Calculated properties

GGA-PBEsol run on CoGe4Ni2Pd [Pm, #6], -0.75% strain applied along the [100] axis finished: a = 5.429 Å, cell parameter along the b axis = 3.389 Å, c-axis lattice parameter = 5.926 Å, mass density = 8.730 g/cc, nearest-neighbor distance averaged over all atoms = 2.347 Å, shortest bond length from Pd to its first coordination sphere = 2.406 Å
PBE+D3(BJ) run on MoS2Te2V [P3m1, #156] finished: E_form = -0.60 eV/atom
r2SCAN meta-GGA run on Ge2PbSi [P3m1, #156] (remark: doubtful: the k-mesh, or the interpolation on it, may be too coarse) finished: DOS within ~0.2 eV of E_F = 0.112 states/eV per atom
MEAM (force field) run on Co2Cu [I4/mcm] finished: elastic stiffness coefficient c11 = 143.9 GPa, elastic stiffness coefficient c12 = 197.7 GPa, elastic stiffness coefficient c13 = 125.6 GPa, elastic stiffness coefficient c33 = 267.2 GPa, elastic stiffness coefficient c44 = 38.23 GPa